With DFT-HSE06, we obtain for rhombohedral ordered Cd0.6Zn0.4Se0.2Te0.8 [R3m] a calculated energy gap of 1.34 eV.

Calculations on tetragonal ordered Sn0.25Si0.75O2 [P-4m2] with revPBE0 yield a calculated energy gap of 6.34 eV.